* Na2PbHg3Cl12 (C2/m): HSE06+D3 signed distance to the hull of all other phases (positive above) 37 meV/atom
* C in a 10 nm thick Ga$_{19}$In$_{17}$N$_{36}$ layer: VASP (PBE+U) E$_t$ − E$_v$ 0.7989 eV, electron-capture barrier energy 0.300 eV, log10 of the Shockley–Read–Hall lifetime -6.46 s, IQE at an injection current density of 1000 A cm⁻² 45.7 %
* tetragonal BaSrFe$_2$O$_6$ (P4/mmm, tetragonal): r2SCAN+U signed distance to the hull of all other phases (positive above) 26 meV/atom, DOS at the Fermi level 0.14 per eV per atom
* orthorhombic BaSrAgSi (Pmmn, orthorhombic): GGA-PBE magnetic moment 0.00 μ_B/atom